DFT results

harmonic transition-state theory on optB88-vdW//rev-vdW-DF2 gives the decomposition of surface-bound C2H2 to 2 surface-bound CH fragments on the Ru(0001) facet (remark: the same calculation in rev-vdW-DF2 missed its lab check on barriers) a log₁₀ of the forward rate constant k_f (s⁻¹) at 200 °C of 5.0, a log₁₀ of the forward rate constant k_f (s⁻¹) at 300 °C of 6.4, a log₁₀ of the forward rate constant k_f (s⁻¹) at 400 °C of 7.3, a log10 of the reverse reaction rate per site in s⁻¹ at unit coverages and 300 °C of 2.0 and a log10 of the fraction of gas-phase collisions with the surface that lead to reaction at 300 °C of 0.0. harmonic transition-state theory on r2SCAN+rVV10//rev-vdW-DF2 gives N2H4(ads) → NH2NH(ads) + H(ads) on Mo(110) at a CH2CHCH2 precoverage of 2.7 nm⁻² (1.12 nm² cell) (remark: the same calculation in rev-vdW-DF2 missed its lab check on clean surfaces' barriers) a log₁₀ of the forward rate constant k_f (s⁻¹) at 200 °C of 9.1, a log₁₀ of the forward rate constant k_f (s⁻¹) at 300 °C of 9.9, a log₁₀ of the forward rate constant k_f (s⁻¹) at 400 °C of 10.4 and a log10 of the reverse reaction rate per site in s⁻¹ at unit coverages and 300 °C of -4.8. harmonic transition-state theory on RPBE//rev-vdW-DF2 predicts that the dissociation of adsorbed NBN into adsorbed BN and N on Rh(211) (remark: the barrier may be too low, as DFT didn't follow the whole path) has a log₁₀ of the forward rate constant k_f (s⁻¹) at 200 °C of 7.0, a log₁₀ of the forward rate constant k_f (s⁻¹) at 300 °C of 8.1, a log₁₀ of the forward rate constant k_f (s⁻¹) at 400 °C of 8.8 and a log10 of the reverse reaction rate per site in s⁻¹ at unit coverages and 300 °C of 2.7. harmonic transition-state theory on optB88-vdW//rev-vdW-DF2 predicts that MoH* → Mo* + H* on Si-terminated Mo3Si(110) (remark: the same calculation in rev-vdW-DF2 missed its lab check on barriers) has a log₁₀ of the forward rate constant k_f (s⁻¹) at 200 °C of 8.4, a log₁₀ of the forward rate constant k_f (s⁻¹) at 300 °C of 9.3, a log₁₀ of the forward rate constant k_f (s⁻¹) at 400 °C of 9.9 and a log10 of the reverse reaction rate per site in s⁻¹ at unit coverages and 300 °C of 12.4.